DFT results

Task: estimate the r2SCAN result for orthorhombic RhCo₄SrP₂ (Immm, #71).
Answer: mean shortest distance from Co to any other atom 2.197 Å